{"formula": "ZnMoO4", "sg": "P2/c", "xc": "r²SCAN+rVV10", "crystal density [g cm⁻³]": 5.78, "energy above the lowest-energy combination of other phases [meV/atom]": -62, "crystal binding energy relative to isolated atoms [eV atom⁻¹]": 5.19, "experiment": "ZnMoO4 (P-1): density 4.34 g/cm³"}
{"formula": "CsDyZnTe3", "sg": "Cmcm", "xc": "r²SCAN+rVV10", "crystal density [g cm⁻³]": 5.81, "energy above the lowest-energy combination of other phases [meV/atom]": -22, "experiment": "density 5.803 g/cm³ (orthorhombic, 153 K, calculated from X-ray cell)"}
{"formula": "Ba2YFeO5", "sg": "P21/c", "xc": "r²SCAN+U", "crystal density [g cm⁻³]": 5.51, "energy above the lowest-energy combination of other phases [meV/atom]": -6}
{"formula": "rhodonite (manganese(II) metasilicate)", "xc": "r²SCAN+U", "crystal density [g cm⁻³]": 3.74, "energy above the lowest-energy combination of other phases [meV/atom]": -4, "experiment": "density 3.6 g/cm³ (rhodonite, specific gravity, natural gem mineral)"}
{"formula": "MnSn2O6", "sg": "P42/mnm", "xc": "r²SCAN+U", "crystal density [g cm⁻³]": 6.43, "energy above the lowest-energy combination of other phases [meV/atom]": 40}
{"formula": "Mg2TiO2(BO3)", "sg": "Pbam", "xc": "r2SCAN", "crystal density [g cm⁻³]": 3.56, "energy above the lowest-energy combination of other phases [meV/atom]": 26, "crystal binding energy relative to isolated atoms [eV atom⁻¹]": 6.14}
{"formula": "3R-molybdenum(IV) telluride", "xc": "r²SCAN+rVV10", "crystal density [g cm⁻³]": 7.53, "energy above the lowest-energy combination of other phases [meV/atom]": -75, "crystal binding energy relative to isolated atoms [eV atom⁻¹]": 3.97, "experiment": "MoTe2 (P63/mmc): density 7780 kg/m³, cohesive energy 4.05 eV per atom (heats of formation)"}
{"formula": "Zr4SiC2", "sg": "P63/mmc", "xc": "r2SCAN", "crystal density [g cm⁻³]": 5.92, "energy above the lowest-energy combination of other phases [meV/atom]": 179, "crystal binding energy relative to isolated atoms [eV atom⁻¹]": 6.86, "density of states at the Fermi level [per eV per atom]": 0.43}
{"formula": "FeNbTe3", "sg": "P21/m", "xc": "r2SCAN", "crystal density [g cm⁻³]": 6.23, "energy above the lowest-energy combination of other phases [meV/atom]": 4, "crystal binding energy relative to isolated atoms [eV atom⁻¹]": 3.96}
{"formula": "Er2Cu2Pb", "sg": "Cmmm", "xc": "r2SCAN", "crystal density [g cm⁻³]": 10.55, "energy above the lowest-energy combination of other phases [meV/atom]": 17, "density of states at the Fermi level [per eV per atom]": 0.62}
{"formula": "Cu2ZnGeTe4", "sg": "I-4", "xc": "r2SCAN", "crystal density [g cm⁻³]": 5.92, "energy above the lowest-energy combination of other phases [meV/atom]": 9, "crystal binding energy relative to isolated atoms [eV atom⁻¹]": 3.01, "density of states at the Fermi level [per eV per atom]": 0.01, "experiment": "Cu2ZnGeTe4 (stannite, I-42m): density 6.067 g/cm³ (300 K, X-ray)"}
{"formula": "Sc5HfN5", "sg": "C2/m", "xc": "r2SCAN", "crystal density [g cm⁻³]": 5.71, "energy above the lowest-energy combination of other phases [meV/atom]": 25, "crystal binding energy relative to isolated atoms [eV atom⁻¹]": 6.56, "density of states at the Fermi level [per eV per atom]": 0.28}
{"formula": "Ni3O(OH)4", "sg": "Pnma", "xc": "r²SCAN+U", "crystal density [g cm⁻³]": 3.92, "energy above the lowest-energy combination of other phases [meV/atom]": 43}
{"formula": "iron(III) sulfate fluoride", "sg": "C2/c", "xc": "r²SCAN+U", "crystal density [g cm⁻³]": 3.42, "energy above the lowest-energy combination of other phases [meV/atom]": -6}
{"formula": "Sc5NiPb3", "sg": "P63/mcm", "xc": "r2SCAN", "crystal density [g cm⁻³]": 7.47, "energy above the lowest-energy combination of other phases [meV/atom]": 9, "crystal binding energy relative to isolated atoms [eV atom⁻¹]": 4.26, "density of states at the Fermi level [per eV per atom]": 0.70}
{"formula": "TiMnZnGa", "sg": "Pmmm", "xc": "r2SCAN", "crystal density [g cm⁻³]": 6.67, "energy above the lowest-energy combination of other phases [meV/atom]": 16, "crystal binding energy relative to isolated atoms [eV atom⁻¹]": 3.38, "density of states at the Fermi level [per eV per atom]": 0.42}
{"formula": "ZnN2H4Te", "sg": "P1", "case": "spin-restricted", "xc": "r²SCAN+D4", "crystal density [g cm⁻³]": 3.63}
{"formula": "TmHg5", "sg": "Cmmm", "xc": "r2SCAN", "crystal density [g cm⁻³]": 13.93, "energy above the lowest-energy combination of other phases [meV/atom]": 19, "density of states at the Fermi level [per eV per atom]": 0.39}
{"formula": "Sb2SeBr", "sg": "R-3m", "xc": "r²SCAN+rVV10", "crystal density [g cm⁻³]": 5.35, "energy above the lowest-energy combination of other phases [meV/atom]": 53, "crystal binding energy relative to isolated atoms [eV atom⁻¹]": 2.76}
{"formula": "TcIn", "sg": "I4/mmm", "xc": "r²SCAN+rVV10", "crystal density [g cm⁻³]": 9.49, "energy above the lowest-energy combination of other phases [meV/atom]": -17, "crystal binding energy relative to isolated atoms [eV atom⁻¹]": 4.72, "density of states at the Fermi level [per eV per atom]": 0.45}
{"formula": "La4Cu3Bi8", "sg": "P-4m2", "xc": "r2SCAN", "crystal density [g cm⁻³]": 9.43, "energy above the lowest-energy combination of other phases [meV/atom]": 19, "crystal binding energy relative to isolated atoms [eV atom⁻¹]": 3.73, "density of states at the Fermi level [per eV per atom]": 0.37}
{"formula": "Sc5BSe4", "sg": "I4/m", "xc": "r²SCAN+rVV10", "crystal density [g cm⁻³]": 4.76, "energy above the lowest-energy combination of other phases [meV/atom]": 26, "crystal binding energy relative to isolated atoms [eV atom⁻¹]": 5.47, "density of states at the Fermi level [per eV per atom]": 0.36}
{"formula": "Ce6GaS12", "sg": "R-3", "xc": "r²SCAN+rVV10", "crystal density [g cm⁻³]": 4.62, "energy above the lowest-energy combination of other phases [meV/atom]": 80, "crystal binding energy relative to isolated atoms [eV atom⁻¹]": 5.46, "density of states at the Fermi level [per eV per atom]": 1.48}
{"formula": "CdGa4Sb4Se", "sg": "R3m", "xc": "rev-vdW-DF2", "crystal density [g cm⁻³]": 5.40, "energy above the lowest-energy combination of other phases [meV/atom]": 5}
{"formula": "Co2Sn3Te3", "sg": "R-3", "xc": "r2SCAN", "crystal density [g cm⁻³]": 7.46, "energy above the lowest-energy combination of other phases [meV/atom]": -14, "crystal binding energy relative to isolated atoms [eV atom⁻¹]": 3.47, "experiment": "CoSn1.5Te1.5 (alloy, trigonal, R-3): density 7.5 g/cm³ (calculated from X-ray cell)"}
{"formula": "Ba2Te3", "sg": "P-1", "xc": "r2SCAN", "crystal density [g cm⁻³]": 5.11, "energy above the lowest-energy combination of other phases [meV/atom]": 65, "crystal binding energy relative to isolated atoms [eV atom⁻¹]": 3.82}
{"formula": "Sr3Si6O9N4", "sg": "P3", "xc": "r2SCAN", "crystal density [g cm⁻³]": 3.64, "energy above the lowest-energy combination of other phases [meV/atom]": 6, "crystal binding energy relative to isolated atoms [eV atom⁻¹]": 6.18}
{"formula": "LiInGe2O6", "sg": "C2/c", "xc": "r2SCAN", "crystal density [g cm⁻³]": 4.98, "energy above the lowest-energy combination of other phases [meV/atom]": 5, "crystal binding energy relative to isolated atoms [eV atom⁻¹]": 4.80}
{"formula": "YPdPt4", "sg": "F-43m", "xc": "r2SCAN", "crystal density [g cm⁻³]": 15.39, "energy above the lowest-energy combination of other phases [meV/atom]": -25, "density of states at the Fermi level [per eV per atom]": 0.57}
{"formula": "B20 manganese silicide", "sg": "P213", "xc": "r2SCAN", "crystal density [g cm⁻³]": 5.83, "energy above the lowest-energy combination of other phases [meV/atom]": -11, "crystal binding energy relative to isolated atoms [eV atom⁻¹]": 4.28, "density of states at the Fermi level [per eV per atom]": 0.25, "experiment": "density 5.82 g/cm³"}
{"formula": "NdBiO2Cl2", "sg": "P4mm", "xc": "r2SCAN", "crystal density [g cm⁻³]": 6.77, "energy above the lowest-energy combination of other phases [meV/atom]": 2}
{"formula": "gallium orthotantalate", "sg": "Cmmm", "case": "spin-restricted", "xc": "r2SCAN", "crystal density [g cm⁻³]": 8.01, "crystal binding energy relative to isolated atoms [eV atom⁻¹]": 6.35}